DFT results

crystal; symmetry; case; theory; mean outward displacement of first-shell atoms from the defect site [Å]; maximum atomic displacement in the host lattice [Å]
monoclinic NaOH; -; neutral H vacancy, 24 atoms per supercell; r2SCAN; -0.118; 0.387
Zr2AgIn; I4/mmm; neutral Zr-on-In antisite, 32-atom cell; r2SCAN; 0.003; 0.016